Computed values

Q: What does PBEsol give for a N_{i}^× center in ZrRuAu2 [P4/mmm, no. 123] (32-atom cell, from the pure elements)?
A: The formation energy E_f is 1.06 eV.

Q: What does HSE06 give for O substituting for F (next to 1 Co) in BiCo2F9 [P321] (1 in 27) (remark: not the ground state)?
A: The total magnetic moment per cell is 19 μ_B and the maximum local spin moment is 3.328 μ_B.

Task: estimate the PBEsol result for a Gd_{Ti} center (12-fold site) in Ti5Se4 [I4/m, no. 87] (1 in 15).
Answer: lattice parameter along the a axis 9.731 Å, c-axis length 3.416 Å, doped-site bond distance d_avg, averaged over the 12 nearest neighbours 2.867 Å and ΔV/V (per-atom volumes) 2.589 %

Task: estimate the PBEsol result for C substituting for N (next to 6 Nb) in HfTa2Nb3N6 [P-6m2] (1 in 24).
Answer: substitutional energy 1.25 eV

Q: What does PBEsol give for ScRhCoSi2(100) surface [I-4m2, no. 119] (5.8 Å film)?
A: The E_vac − EF is 4.52 eV.

Q: What does TM give for an O_{C} center (next to 3 Hf and 3 W) in Hf2Nb2WC5 [R3m, no. 160] (1 in 20) (remark: doubtful: it includes the strain energy of another functional's geometry)?
A: The substitutional energy is -2.93 eV.

Task: estimate the r²SCAN result for Ta3Mo4 [R-3m, no. 166].
Answer: calculated E_gap 0.00 eV

Q: What does r²SCAN give for CuRu11Ir15Co9 [P31m, no. 157]?
A: The electronic density of states near the Fermi level (within about 0.4 eV) is 0.963 states/eV per atom, the spin polarization around the Fermi energy is -1.61 % and the maximum local spin moment is 1.960 μ_B.